Within r2SCAN, SiSe2 [I-42d] (at 1.5 GPa) is found to have a relative volume variation of -5.438 %.

Zn2CdSe3 [#156] (under an applied pressure of 3 GPa) was studied in HSE06, where its relative volume variation equals -4.646 %.

Within r2SCAN, Cu3AsSe3S [#160] (under an applied pressure of 2 GPa) is found to have a relative volume variation of -2.627 %.

Within r2SCAN, V5Mo2 [I4/mmm] (at 5 GPa) is found to have a relative volume variation of -2.200 %.

Nb2GaAl3 [R-3m] (at 9 GPa) was studied in r2SCAN, where its relative volume variation equals -5.201 %.

Within r2SCAN, ordered Hf0.5Zr0.5O2 [#119] (under an applied pressure of 2.5 GPa) is found to have a relative volume variation of -1.267 %.

Within r²SCAN+D3(BJ), AlSiS [#166] (under an applied pressure of 2 GPa) is found to have a relative volume variation of -4.032 %.

Within r2SCAN, B3N2P [#119] (under an applied pressure of 12 GPa) is found to have a relative volume variation of -3.960 %.

Within r2SCAN, Sr4Te3 [#166] (under an applied pressure of 1.5 GPa) is found to have a relative volume variation of -4.904 %.

MgTi5 [P-6m2] (at 5 GPa) was studied in r2SCAN, where its relative volume variation equals -4.603 %.

In4PAsSb2 [#160] (under an applied pressure of 0.5 GPa) was studied in r2SCAN, where its relative volume variation equals -0.955 %.

ZrAs2O6F2 [P-3m1] (at 8 GPa) was studied in HSE06+D3 (remark: doubtful: two programs disagree under rVV10), where its relative volume variation equals -22.61 %.

SO2Cl2 [#43] (under an applied pressure of 2 GPa) was studied in r²SCAN+D3(BJ), where its relative volume variation equals -12.29 %.

Within r2SCAN, Ga5In3P2As6 [#160] (under an applied pressure of 2 GPa) is found to have a relative volume variation of -2.739 %.

Within r2SCAN, AlIn2As2Sb [#119] (under an applied pressure of 6 GPa) is found to have a relative volume variation of -8.288 %.

Within r2SCAN, B3N2As [#156] (under an applied pressure of 2 GPa) is found to have a relative volume variation of -0.840 %.

Within r²SCAN+D3(BJ), F [#166] (under an applied pressure of 4.5 GPa) (remark: doubtful) is found to have a relative volume variation of -22.45 %.

Pd2Fe2Cr [#139] (under an applied pressure of 1.5 GPa) was studied in r2SCAN (remark: doubtful), where its relative volume variation equals -1.036 %.

Within r2SCAN, Al2TeSe4 [#87] (under an applied pressure of 1 GPa) is found to have a relative volume variation of -4.296 %.

Within r2SCAN, Al4In4NAs7 [#160] (under an applied pressure of 3 GPa) is found to have a relative volume variation of -3.844 %.

Xe [P63/mmc] (at 1.5 GPa) was studied in HSE06+D3, where its relative volume variation equals -28.77 %.

MnCu4Se4 [#121] (under an applied pressure of 16 GPa) was studied in r2SCAN, where its relative volume variation equals -14.84 %.

NiAs-type AlP [#194] (under an applied pressure of 8 GPa) was studied in r2SCAN, where its relative volume variation equals -6.002 %.

Within r2SCAN, AlGaAsSb [#156] (under an applied pressure of 8 GPa) is found to have a relative volume variation of -9.599 %.